Crystal & Symmetry & Case & Method & Remark & Result \\
\hline
stannite-type Cu$_{2}$HgSnSe$_{4}$ & - & substitutional Cr on the Cu site (Cr$_\text{Cu}$), 1-in-8 replacement & SevenNet-l3i5 (machine-learned potential) & - & substitution energy 0.53 eV \\
NaMn3O6 & C2/m & (010) surface, 8.4 Å film & DFT (PBEsol) & - & ionization potential 4.77 eV \\
(001) Ti$_{2}$NbAl$_{9}$ surface & Immm & 5.7-Å-thick slab & HSE06 hybrid DFT & - & work function 4.41 eV \\
Fr$_{2}$NaTlF$_{6}$ & Fm$\bar{3}$m & neutral Fr monovacancy (V$_\text{Fr}$), 40-site supercell & TASK & doubtful: the cell's symmetry or starting geometry may have kept it from a lower structure & largest spin moment on one atom 0.039 μB \\